Computed values

At the r²SCAN level, MgIn2Se4 (magnesium indium selenide) (No. 121) shows a lowest optical phonon at the zone centre (negative if imaginary) of 65.25 cm⁻¹, a mean electronic relative permittivity of 5.949 and a long-wavelength refractive index (mean over directions) of 2.439. At the PET-OMAD-S (machine-learned potential) level, PdTa2 (No. 129) shows a lowest optical phonon at the zone centre (negative if imaginary) of 77.22 cm⁻¹.